## amorphous In-Zn mixed oxide with a molar In-to-Zn ratio of 1:2, O atom (neighbours Zn at 1.97 Å (which has 4 O), Zn at 2.01 Å (4 O), In at 2.15 Å (6 O), Zn at 2.20 Å (4 O); 3.18 Å from the defect) at an O vacancy (charge 0; the missing O was bonded to 2 In and 2 Zn; nearest metals In at 1.7 Å, Zn at 2.1 Å, Zn at 2.4 Å, In at 2.6 Å and Zn at 3.2 Å), spectral broadening 1 eV, measured ZnO peak used as the energy calibration standard
r2SCAN with half a core hole results
remark: such values missed their lab check; a learned potential made the glass; it may ionize in a larger cell
peak energy of the O K-edge absorption (5th of 5 peaks): 543.4 eV

## amorphous mixed oxide of indium, gallium and zinc in the atomic proportions 1:3:2, O atom (neighbours Ga at 1.85 Å (which has 4 O), Ga at 1.87 Å (4 O), In at 2.13 Å (5 O)), pristine structure from quench run 7, 1 eV line broadening, absolute energy scale set by the measured peak of ZnO
r2SCAN with a full core hole results
remark: such values missed their lab check; a learned potential made the glass
peak energy of the O K-edge absorption (5th of 5 peaks): 542.8 eV

## amorphous mixed oxide of indium, gallium and zinc in the atomic proportions 1:4:1, O atom (neighbours Ga at 1.86 Å (which has 4 O), Ga at 1.91 Å (5 O), In at 2.17 Å (5 O)), pristine structure from quench run 3, 1 eV line broadening, absolute energy scale set by the measured peak of ZnO
LAK with a full core hole on r2SCAN geometries results
remark: such values missed their lab check; a learned potential made the glass
peak energy of the O K-edge absorption (5th of 5 peaks): 545.9 eV

## amorphous In-Ga mixed oxide with a molar In-to-Ga ratio of 1:2, O atom (neighbours Ga at 1.85 Å (which has 5 O), Ga at 1.91 Å (6 O), In at 2.07 Å (6 O)), pristine structure from quench run 1, 1 eV line broadening, absolute energy scale set by the measured peak of ZnO
r2SCAN with a full core hole results
remark: such values missed their lab check; a learned potential made the glass
peak energy of the O K-edge absorption (5th of 5 peaks): 544.8 eV

## amorphous In-Zn mixed oxide with a molar In-to-Zn ratio of 1:5, O atom (neighbours Zn at 1.88 Å (which has 4 O), Zn at 1.93 Å (4 O), In at 2.07 Å (5 O); 3.32 Å from the defect) at an O vacancy (charge 0; the missing O was bonded to 3 In; nearest metals In at 1.8 Å, In at 1.9 Å, In at 2.3 Å, Zn at 3.1 Å and Zn at 3.2 Å), spectral broadening 1 eV, measured ZnO peak used as the energy calibration standard
LAK with a full core hole on r2SCAN geometries results
remark: such values missed their lab check; a learned potential made the glass
peak energy of the O K-edge absorption (5th of 5 peaks): 546.8 eV

## amorphous In-Ga-Zn oxide (In:Ga:Zn = 3:1:1), O atom (neighbours Ga at 1.91 Å (which has 5 O), In at 2.07 Å (5 O), In at 2.15 Å (6 O)), defect-free, quenched sample 5, 1 eV broadening, energy scale calibrated to ZnO's measured peak
r2SCAN with a full core hole results
remark: such values missed their lab check; a learned potential made the glass
peak energy of the O K-edge absorption (5th of 5 peaks): 543.1 eV

## amorphous In-Ga mixed oxide with a molar In-to-Ga ratio of 2:1, O atom (neighbours Ga at 1.86 Å (which has 4 O), In at 2.16 Å (6 O), In at 2.16 Å (6 O)), defect-free, quenched sample 1, rearranged to a lower-energy structure, broadened by 1 eV, energy axis aligned to the experimental ZnO peak
r2SCAN with half a core hole results
remark: such values missed their lab check; a learned potential made the glass
peak energy of the O K-edge absorption (5th of 5 peaks): 546.0 eV